Calculated properties

Q: What does r2SCAN+rVV10 give for IrSiS3 (R-3, no. 148)?
A: The mass density is 5.70 g cm⁻³, the decomposition energy ΔE_d (compound minus competing phases) is 148 meV per atom and the cohesive energy is 4.84 eV atom⁻¹.

Task: estimate the PBE result for TlNaK2As2 (Ibam, no. 72).
Answer: magnetic moment 0.00 μB per atom

Task: estimate the r2SCAN result for Pd2SmGe (Pnma, no. 62) (remark: 4f moments left out).
Answer: magnetic moment 0.00 μB per atom

Q: What does r2SCAN give for TaCaN2 (R-3m, no. 166)?
A: The volume per atom is 12.0 Å³ per atom.

Task: estimate the r2SCAN result for ZnNi2La (R-3m, no. 166).
Answer: ΔE_f -0.31 eV atom⁻¹

Task: estimate the r2SCAN result for V4SeS3 (Cmcm, no. 63).
Answer: calculated min. direct gap 1.29 eV

Task: estimate the PBE result for Cs3TlSn4 (R3m).
Answer: magnetic moment 0.00 μB per atom

Q: What does r2SCAN give for CaLa2Al (Cmcm)?
A: The mass density is 3.91 g cm⁻³, the decomposition energy ΔE_d (compound minus competing phases) is 188 meV per atom, the cohesive energy is 3.44 eV atom⁻¹ and the density of states at the Fermi energy is 1.07 per eV per atom.